According to SevenNet-0 (machine-learned potential), a (001) slab of HfCu2S2Se (C2/m, No. 12) (13.3 Å thick film) has a surface energy per unit area of 0.3 J/m2. At the HSEsol level, the neutral Si_i defect in Ba3Ga4Si2 (barium gallium silicide) (C2/m, No. 12) (27-site supercell) shows an electronic DOS in a window of about ±0.4 eV centered on the Fermi energy of 0.328 states/eV per atom.